- P63/mmc Ta2GaC(0001) on P4/nmm Ba2OTe(001): r²SCAN+rVV10 shortest distance across the interface 2.88 Å, interface dipole Δ 3.09 eV
- SrWO$_{4}$(001) [I4$_{1}$/a] covered by Nb(100) [Im$\bar{3}$m]: r²SCAN+rVV10 shortest distance across the interface 1.96 Å, interface dipole Δ 0.423 eV
- CaMoO$_{4}$(001) [I4$_{1}$/a] covered by Ra(100) [Im$\bar{3}$m]: r²SCAN+rVV10 shortest distance across the interface 2.70 Å, interface dipole Δ -1.66 eV
- LaSeF(10$\bar{1}$0) [P6$_{3}$/mmc] covered by Pd(100) [Fm$\bar{3}$m]: r²SCAN+rVV10 shortest distance across the interface 2.28 Å, interface dipole Δ 0.685 eV
- Y$_{2}$MoO$_{6}$(110) [C2/c] covered by LuPd(100) [Pm$\bar{3}$m]: r²SCAN+rVV10 shortest distance across the interface 2.08 Å, interface dipole Δ -1.90 eV
- Pr$_{2}$O$_{2}$Te(103) [I4/mmm] covered by Al(100) [Fm$\bar{3}$m], fit 2: r²SCAN+rVV10 shortest distance across the interface 1.81 Å, interface dipole Δ 1.26 eV
- BaAu$_{2}$P$_{4}$(001) [Fddd] covered by ThN(110) [Fm$\bar{3}$m]: r²SCAN+rVV10 shortest distance across the interface 2.83 Å, interface dipole Δ -1.95 eV
- ZnTiO$_{3}$(0001) [R$\bar{3}$] covered by WSi$_{2}$(110) [I4/mmm]: r²SCAN+rVV10 shortest distance across the interface 2.41 Å, interface dipole Δ 0.158 eV
- GdAlO$_{3}$(100) [Pnma] covered by LaGa$_{2}$(10$\bar{1}$2) [P6/mmm]: r²SCAN+rVV10 shortest distance across the interface 2.08 Å, interface dipole Δ -0.687 eV
- R-3m Sb(0001) on P63/mmc Al5C3N(0001): r²SCAN+rVV10 shortest distance across the interface 3.13 Å, interface dipole Δ 0.370 eV
- Fm-3m Au(111) on C2/c GdNbO4(010): r²SCAN+rVV10 shortest distance across the interface 2.50 Å, interface dipole Δ 0.554 eV
- GaGeTe(0001) [R$\bar{3}$m] covered by Zr$_{5}$Te$_{6}$(10$\bar{1}$0) [P$\bar{3}$m1]: r²SCAN+rVV10 shortest distance across the interface 3.93 Å, interface dipole Δ -0.0120 eV
- P63mc Ru7B3(0001) on Pmn21 Cu2HgSiS4(010): r²SCAN+rVV10 shortest distance across the interface 2.25 Å, interface dipole Δ -0.150 eV
- AgAuF$_{4}$(110) [I4/mcm] covered by Ir(110) [Fm$\bar{3}$m]: r²SCAN+rVV10 shortest distance across the interface 2.04 Å, interface dipole Δ -0.167 eV
- Im-3m K(110) on I-42d CuGaTe2(110): r²SCAN+rVV10 shortest distance across the interface 3.06 Å, interface dipole Δ -2.33 eV
- P4/mbm Hf3Si2(100) on P-3m1 BaMg2Bi2(0001): r²SCAN+rVV10 shortest distance across the interface 2.56 Å, interface dipole Δ 0.314 eV
- I4/mcm Mo2B(001) on Fm-3m MgSe(100): r²SCAN+rVV10 shortest distance across the interface 2.79 Å, interface dipole Δ 2.64 eV
- InSe(0001) [R3m] covered by ThIr$_{5}$(0001) [P6/mmm]: r²SCAN+rVV10 shortest distance across the interface 2.41 Å, interface dipole Δ -0.279 eV
- Fm-3m Al(100) on Cmc21 Bi2GeO5(110): r²SCAN+rVV10 shortest distance across the interface 1.75 Å, interface dipole Δ 1.73 eV
- BaSiO$_{3}$(001) [P2$_{1}$2$_{1}$2$_{1}$] covered by W$_{5}$Si$_{3}$(101) [I4/mcm]: r²SCAN+rVV10 shortest distance across the interface 2.11 Å, interface dipole Δ 3.16 eV
- Bi$_{12}$SiO$_{20}$(110) [I23] covered by Nb(110) [Im$\bar{3}$m]: r²SCAN+rVV10 shortest distance across the interface 1.98 Å, interface dipole Δ 0.808 eV
- BaMoO$_{4}$(001) [I4$_{1}$/a] covered by Al(100) [Fm$\bar{3}$m]: r²SCAN+rVV10 shortest distance across the interface 1.87 Å, interface dipole Δ 1.19 eV
- Fm-3m Pt(110) on P63/mmc YSF(10-10): r²SCAN+rVV10 shortest distance across the interface 2.28 Å, interface dipole Δ 0.725 eV
- YPO$_{4}$(100) [I4$_{1}$/amd] covered by Mo(110) [Im$\bar{3}$m], fit 2: r²SCAN+rVV10 shortest distance across the interface 2.18 Å, interface dipole Δ 0.452 eV